Simulation summary

LiSi2N3 (Cc), (30-1) slab
functional: r²SCAN
surface energy σ: 2.54 J m⁻²